Calculated properties

* Ge<sub>4</sub>Si<sub>5</sub>C<sub>5</sub> (Cm, monoclinic): DFT (LDA) (remark: doubtful: it includes the strain energy of another functional's geometry) formation enthalpy 0.46 eV/atom
* AlB7P8 (Fmm2): HSE06@PBE calculated lowest direct band-gap energy E<sub>dir</sub> 1.255 eV
* beta-CuSe, +0.8% isotropic strain within the (001) plane: DFT-PBEsol cell length a 3.894 angstrom, b-axis lattice constant 7.064 angstrom, ρ 6.173 g/cc, mean NN distance 2.352 angstrom, shortest Se–neighbor distance in the first coordination shell 2.290 angstrom, maximum first-shell bond length around selenium 2.447 angstrom; vs experiment: unstrained CuSe (klockmannite (α), P63/mmc): density 5.99 g/cm³
* VWMoSi6 (Fmm2), +2.25% shear strain between [100] and [010]: DFT-PBE DOS within ~0.2 eV of E<sub>F</sub> 0.336 states/eV per atom, E<sub>strained</sub> − E<sub>unstrained</sub> 4.238 meV per atom, tangential stress 4.499 GPa
* V<sub>5</sub>Li<sub>2</sub>Na<sub>2</sub>O<sub>12</sub> (P-3, trigonal): PBE+U largest atomic spin magnetic moment 1.730 μ_B
* half-Heusler FeTaSb, +0.5% isotropic strain within the (001) plane: PET-OMat-S (machine-learned potential) E<sub>strained</sub> − E<sub>unstrained</sub> 0.944 meV per atom, mean in-plane normal stress in the tension-positive convention 1.755 GPa
* Zn<sub>2</sub>SSe (P3m1, trigonal), +3% isotropic strain within the (0001) plane: PET-OMat-S (machine-learned potential) cell volume per atom 22.8 Å3/atom
* KCsGe<sub>2</sub>Br<sub>6</sub> (Pm, monoclinic): PET-OMAD-S (machine-learned potential) (remark: without LO-TO splitting) maximum zone-center phonon frequency (no LO-TO splitting) 215 cm⁻¹
* InGaZnO4 (R3m), -1% biaxial strain in the (0001) plane: DFT-PBEsol E<sub>strained</sub> − E<sub>unstrained</sub> 2.115 meV per atom, mean in-plane normal stress in the tension-positive convention -2.849 GPa
* Zn<sub>3</sub>Cd<sub>2</sub>MgO<sub>6</sub> (Cm, monoclinic), under 5 GPa pressure: DFT-r2SCAN calculated lowest direct band-gap energy E<sub>dir</sub> 0.980 eV
* CoNi3Si8 (Pmmm), at 15 GPa: DFT (LDA) (remark: doubtful) DOS within ~0.4 eV of E<sub>F</sub> 0.148 states/eV per atom
* AlB<sub>6</sub>N<sub>7</sub> (Fmm2, orthorhombic), under 4 GPa pressure: r²SCAN+D3(BJ) calculated lowest direct band-gap energy E<sub>dir</sub> 3.971 eV